## h-MgO (11-20), 10.5 Å film
rigid-ion Morse (force field) results
specific surface energy: 1.2 J m⁻²
experiment: MgO (Fm-3m): mean surface energy 1 J/m² (298 K, in vacuum or inert gas)

## InTaS2Se2 (001) (P21/c), 12.7 Å film
r2SCAN results
remark: doubtful: it includes the strain energy of another functional's geometry
specific surface energy: 0.1 J m⁻²

## TiTaN2 (titanium tantalum nitride) (P-3m1), (10-10) surface plane, 7.6 Å film
r²SCAN+SOC results
remark: doubtful: it includes the strain energy of another functional's geometry
specific surface energy: 2.1 J m⁻²

## MgPbO3 (R3c), (11-20) surface, 8.1 Å film
MACE-MPA-0+D3(BJ) (machine-learned potential) results
specific surface energy: 1.4 J m⁻²

## Fe2CoNi intermetallic (I-4m2), (100) surface plane, 3.5 Å film
MEAM (force field) results
specific surface energy: 2.2 J m⁻²

## NaSi2 (sodium silicide) (P4132), (001) surface plane, 6.4 Å film
PET-OMat-S+D3(BJ) (machine-learned potential) results
specific surface energy: 0.7 J m⁻²

## FeAsCl (Pmn21), (010) surface, 11.4 Å film
PBE results
remark: doubtful: it includes the strain energy of another functional's geometry
specific surface energy: 1.6 J m⁻²

## BaSrZn2O2S2 (Amm2), (010) surface, 7.7 Å film
PBE results
remark: doubtful: it includes the strain energy of another functional's geometry
specific surface energy: 0.8 J m⁻²

## LiTi2O4 (lithium titanium oxide) (Imm2), (010) surface plane, 10.0 Å film
PBEsol results
specific surface energy: 0.8 J m⁻²

## CsCl-type MgLa (110), 14.0 Å film
r2SCAN results
remark: doubtful: it includes the strain energy of another functional's geometry
specific surface energy: 0.8 J m⁻²

## LiMgPdHg intermetallic (F-43m), (110) surface plane, 4.6 Å film
PBEsol results
remark: doubtful: it includes the strain energy of another functional's geometry
specific surface energy: 0.9 J m⁻²

## Ga2AlP2As (11-20) (P3m1), 7.9 Å film
PBE+D3(BJ) results
remark: doubtful: it includes the strain energy of another functional's geometry
specific surface energy: 1.0 J m⁻²